With HSE06+D3(BJ), we obtain for V_O near the a-HfO2/1L-WS2 interface (3-coordinated site (all Hf) in amorphous HfO2, 6.1 Å away from interface 1) (remark: one site in one model; one charge is only metastable; includes a wider rearrangement of the stack; not converged with the cell's size; a lower structure may be missing; this method missed its lab check) a trap energy above the valence band of 1L WS2, +2/+1 transition of 2.80 eV, a transition level below conduction band of monolayer WS2 (+2/+1) of -0.74 eV, a thermodynamic transition level ε(+2/+1) relative to the valence band maximum of amorphous HfO2 of 4.11 eV, a conduction band minimum of amorphous HfO2 minus the (+2/+1) charge transition level of 1.45 eV, a trap energy above the valence band of 1L WS2, +2/0 transition of 2.77 eV and a transition level below conduction band of monolayer WS2 (+2/0) of -0.70 eV.